At the r²SCAN+rVV10 level, C2/c Pd₅B₂ (100) deposited on C2/c Nb₂O₅ (100) (remark: this method failed a lab check: work of separation) shows a work of separation of 1.83 J/m².